First-principles data

formula, symmetry, system, functional, DOS within ~0.4 eV of EF [states/eV per atom]
WTiMo₂Se₈, "Imm2, orthorhombic", "neutral Se vacancy (site 4 of 4), 24-atom host supercell", HSE06, 0.131
HfIrCu₄, "F4̄3m, cubic", "Pd substitutional on Ir, 1 of 4 replaced", HSE06, 0.454